Simulation summary

## anatase hafnium oxide(110) slab (I4$_1$/amd), film thickness 7.0 Å
HSE06@PBE results
calculated smallest direct gap: 5.093 eV
expt.: bulk HfO2 (phase not stated): smallest direct gap 5.9 eV